DFT results

1. Ag-Cu-Ni-Sn compound Ag7CuNi4Sn4 (Pm, monoclinic), under biaxial strain of +1% in the (010) plane: DFT (LDA) DOS within ~0.4 eV of E_F 0.457 states/eV per atom